Al1 C1 O1 Sc1 [R-3m], temperature: 300 by Boltzmann equation in PET-MAD, on a structure that the potential relaxed and DFT didn't => mean lattice thermal conductivity at 300 K by the Boltzmann equation in a learned potential 27.45 W/(m K), lattice thermal conductivity in its best direction at 300 K by the Boltzmann equation in a learned potential 32.90 W/(m K), lattice thermal conductivity in its worst direction at 300 K by the Boltzmann equation in a learned potential 16.54 W/(m K), ratio of the best direction's lattice thermal conductivity to the worst's at 300 K by the Boltzmann equation in a learned potential 1.99, mean lattice thermal conductivity with one isotope of each element at 300 K by the Boltzmann equation in a learned potential 27.48 W/(m K), mean width of the phonons, as a share of their frequency, at 300 K by the Boltzmann equation in a learned potential 0.84 %